ordered NiSi$_{0.25}$Ge$_{0.75}$ in Pm, biaxially strained by -1.5% in the (010) plane | SevenNet-l3i5 (machine-learned potential) | total energy per atom referenced to zero strain: 1.990 meV atom⁻¹ | ⟨σ$_∥$⟩ (tension positive): -1.665 GPa